Computed values

GGA-PBEsol run on Al₁₂NiRu (Amm2), neutral Al monovacancy (next to 9 Al and 2 Ni), 28-atom cell, from the pure elements finished: formation enthalpy = 0.27 eV
r²SCAN run on ZrHf₅N₆ (Cm), neutral N monovacancy (site 4 of 6), 36-atom cell, from the pure elements (remark: doubtful) finished: formation enthalpy = 3.70 eV
MACE-MPA-0 (machine-learned potential) run on Mo₃V₈Hf (P3m1), neutral vanadium monovacancy (site 1 of 4), 36-atom cell, from the pure elements finished: formation enthalpy = 2.07 eV
HSE run on AlWTi₂ (Fm3̄m), neutral Al antisite on the W site, 32-atom cell, from the pure elements (remark: doubtful: it includes the strain energy of another functional's geometry) finished: formation enthalpy = -1.62 eV
MACE-MPA-0 (machine-learned potential) run on Mg₂SiTe₄ (I4̄2m), neutral Si monovacancy, 56-atom cell, from the pure elements finished: formation enthalpy = 2.90 eV
r²SCAN+D3(BJ)-ATM run on Zn₂Cd₂S₃Se (P2), neutral Zn monovacancy (next to 4 S), 32-atom cell, from the pure elements (remark: doubtful) finished: formation enthalpy = 4.35 eV
HSE run on RhMn₃La₂P₄ (P4̄m2), neutral Rh antisite on the Mn site (site 3 of 3), 30-atom cell, from the pure elements (remark: doubtful: it includes the strain energy of another functional's geometry) finished: formation enthalpy = -12.86 eV
r²SCAN+D3(BJ) run on Sc₃LaO₆ (R3), neutral Sc monovacancy (site 1 of 3), 40-atom cell, from the pure elements (remark: doubtful: it includes the strain energy of another functional's geometry) finished: formation enthalpy = 14.17 eV
r²SCAN run on Au₄Ti₃ (I4/mmm), neutral Au monovacancy (14-fold site), 35-atom cell, Au-rich finished: formation enthalpy = 1.88 eV
r²SCAN run on CoVS3 (P21/m), neutral V-on-Co antisite, 30-atom cell, from the pure elements (remark: doubtful: it includes the strain energy of another functional's geometry) finished: formation enthalpy = -1.61 eV
HSE run on Fe2PtNi (I4/mmm), neutral Ni vacancy, 32-atom cell, from the pure elements (remark: doubtful: it includes the strain energy of another functional's geometry) finished: formation enthalpy = 1.71 eV
SOGGA11 run on Zn₃MgCa₂ (P6₃/mmc), neutral Ca monovacancy, 36-atom cell, from the pure elements (remark: doubtful: it includes the strain energy of another functional's geometry) finished: formation enthalpy = 0.52 eV
PET-MAD-S 1.6 (machine-learned potential) run on Ti2PtNiAl2 (P-6m2), neutral Ti-on-Pt antisite, 36-atom cell, from the pure elements finished: formation enthalpy = 2.59 eV
HSE run on SnAlGa₆ (P4/mmm), neutral Ga antisite on the Sn site, 32-atom cell, from the pure elements (remark: doubtful: it includes the strain energy of another functional's geometry) finished: formation enthalpy = -0.29 eV
SG4 run on La6IrCoPt2 (R3), neutral Pt interstitial, 30-atom cell, from the pure elements (remark: doubtful: it includes the strain energy of another functional's geometry) finished: formation enthalpy = -1.79 eV
r²SCAN-L run on BiAg₁₄Au (Amm2), neutral Bi antisite on the Ag site (site 5 of 7), 32-atom cell, from the pure elements (remark: doubtful: it includes the strain energy of another functional's geometry) finished: formation enthalpy = 0.56 eV